hydroxylated (-111) facet of m-HfO<sub>2</sub> bearing 2.3 terminal and 2.3 bridging OH groups plus 2.3 adsorbed H<sub>2</sub>O per nm², O atom (bonded to H and C, and to Hf of the surface) of intact adsorbed MeOH, 0.76 nm⁻² coverage; r2SCAN on r2SCAN+rVV10 geometries; Bader charge of O (ground state) -1.26 e; Bader charge of O (with the core hole, counting its charge) -0.81 e; adsorbate's gain of Bader electrons with the core hole (which overstates the charge transfer) 0.17
hydroxylated hexagonal La<sub>2</sub>O<sub>3</sub>(0001) surface at a coverage of 10.0 OH nm⁻², surface O atom (bonded to H and 2 La; 0.2 Å above the adsorbate-free surface's top heavy atom) beside reacted XeF2 (split into Xe (with no bond to the surface) and 2 × F (on La)), 0.83 nm⁻² coverage; r2SCAN on r2SCAN+rVV10 geometries (remark: one of several forms of this termination; the surface is metastable, as it has a lower form; other products may be lower); Bader charge of O (ground state) -1.37 e
monoclinic ZrO2 (P21/c), Ga on Zr's site next to La on Zr's site, charge -2, atom: O with 1 Ga at 1.89 Å, 1 Zr at 2.06 Å and 1 La at 2.30 Å, 1.9 Å from the defect; DFT (r2SCAN); Bader charge of O (ground state) -1.31 e; change in the Bader charge of O (from the perfect crystal) -0.01 e
hydroxylated α-cristobalite SiO<sub>2</sub>(101) (single silanols, 4.9 OH/nm²), surface O atom (bonded to Si, and to Al of the adsorbate; 0.3 Å below the adsorbate-free surface's top heavy atom) beside the adsorbed product of the step O-AlMe2* + N2H4 → O-AlMe(NHNH2)* + CH4 (earlier: AlMe3 monomer binds at O-H and loses Me as CH4), 0.61 nm⁻² coverage; r2SCAN on r2SCAN+rVV10 geometries (remark: the product may have lower forms); Bader charge of O (ground state) -1.63 e; Bader charge of O (with the core hole, counting its charge) -0.89 e
monoclinic Ga<sub>2</sub>O<sub>3</sub>, Mg<sub>Ga</sub>–Si<sub>Ga</sub>, charge state 0, at two Ga sites coordinated by 6 O at 1.94–2.07 Å and 4 O at 1.84–1.87 Å, respectively; DFT (r2SCAN); Bader charge of O (one atom 2.8 Å from the defect's centre) -1.50 e; Bader charge of O (one atom 2.9 Å from the defect's centre) -1.51 e; Bader charge of O (one atom 3.1 Å from the defect's centre) -1.35 e; Bader charge of O (one atom 3.2 Å from the defect's centre) -1.35 e; Bader charge of O (one atom 3.6 Å from the defect's centre) -1.35 e; Bader charge of Ga (one atom 4.0 Å from the defect's centre) 1.92 e